Simulation summary

Task: estimate the r²SCAN result for LaRh2O6 (lanthanum rhodium oxide) (P-31m, no. 162) ((10-10) plane strained biaxially by -1.2%).
Answer: electronic density of states near the Fermi level (within about 0.2 eV) 0.289 states/eV per atom, spin polarization near EF -72.86 %, largest local magnetic moment (spin contribution) 0.812 μ_B, strain energy 2.349 meV per atom and avg. in-plane stress (+ = tension) -2.073 GPa

Task: estimate the r²SCAN result for CCoReSi2Y2 (Cm, no. 8).
Answer: electronic density of states near the Fermi level (within about 0.2 eV) 0.384 states/eV per atom

Q: What does OFR2 give for the Ti-Nb-Zn compound TiNbZn4 (F-43m, no. 216) ((001) plane strained biaxially by -1.5%)?
A: The electronic density of states near the Fermi level (within about 0.2 eV) is 1.052 states/eV per atom.

Task: estimate the BEEF-vdW result for CuGaOTe (P4/nmm, no. 129) (lattice fixed to that of CuAlOTe).
Answer: electronic density of states near the Fermi level (within about 0.2 eV) 0.408 states/eV per atom

Q: What does PBEsol give for CoAu5 (P4/mmm) (+1.5% biaxial strain in the (001) plane)?
A: The electronic density of states near the Fermi level (within about 0.2 eV) is 0.742 states/eV per atom, the spin polarization near EF is -63.23 %, the largest local magnetic moment (spin contribution) is 1.753 μ_B, the M_orb for the most magnetic atomic species is 0.058 μ_B, the strain energy is 2.616 meV per atom and the avg. in-plane stress (+ = tension) is 1.615 GPa.

Task: estimate the mTASK result for the Ti-Co compound TiCo5 (F-43m, no. 216) (remark: doubtful).
Answer: electronic density of states near the Fermi level (within about 0.2 eV) 0.916 states/eV per atom, spin polarization near EF -50.28 % and largest local magnetic moment (spin contribution) 2.038 μ_B

Task: estimate the PBEsol result for the V-Al compound V3Al (P4/mmm, no. 123).
Answer: electronic density of states near the Fermi level (within about 0.2 eV) 0.898 states/eV per atom, average Fermi velocity 2.229 10⁵ m/s and energy relative to the P63/mmc phase -66.22 meV per atom

Q: What does LDA give for Hf3Zr3RhSb2 (hafnium zirconium rhodium antimonide) (P-62m, no. 189)?
A: The electronic density of states near the Fermi level (within about 0.2 eV) is 0.745 states/eV per atom.

Task: estimate the r²SCAN result for the Nb-Co-Cu compound Nb2CoCu (I4/mmm, no. 139) (+3% strain applied along the [110] axis).
Answer: electronic density of states near the Fermi level (within about 0.2 eV) 0.937 states/eV per atom, strain energy 9.056 meV per atom and σ (uniaxial, tension positive) 6.054 GPa

Q: What does PBEsol give for the Sm-Mn-Ga compound SmMn2Ga2 (I4/mmm, no. 139) (remark: not the ground state)?
A: The electronic density of states near the Fermi level (within about 0.2 eV) is 2.566 states/eV per atom, the spin polarization near EF is 47.93 % and the largest local magnetic moment (spin contribution) is 5.386 μ_B.

Q: What does PBEsol give for the W-Ni compound W4Ni (I4/m, no. 87) (lattice fixed to that of Fe4Ni) (remark: doubtful: the average over energy may be far from the value at the Fermi level itself, and can even change the other way)?
A: The electronic density of states near the Fermi level (within about 0.2 eV) is 0.748 states/eV per atom.

Task: estimate the OFR2 result for the Sr-Pt-Ni compound SrPtNi4 (P-6m2, no. 187).
Answer: electronic density of states near the Fermi level (within about 0.2 eV) 1.132 states/eV per atom, spin polarization near EF -47.60 % and largest local magnetic moment (spin contribution) 0.545 μ_B

Task: estimate the MS-PBEl result for Zr2RuPt3Si4 (P-4m2) (at 20 GPa).
Answer: electronic density of states near the Fermi level (within about 0.2 eV) 0.327 states/eV per atom

Q: What does TM give for the Y-Pd-Ga compound YPdGa (P-62m, no. 189)?
A: The electronic density of states near the Fermi level (within about 0.2 eV) is 0.660 states/eV per atom.

Q: What does SCAN+rVV10 give for IrNiCu2 (C2/m) (+2% biaxial strain in the (100) plane)?
A: The electronic density of states near the Fermi level (within about 0.2 eV) is 0.977 states/eV per atom and the average Fermi velocity is 2.807 10⁵ m/s.

Q: What does MS-PBEl give for HfPd (P4/nmm)?
A: The electronic density of states near the Fermi level (within about 0.2 eV) is 0.864 states/eV per atom and the average Fermi velocity is 2.731 10⁵ m/s.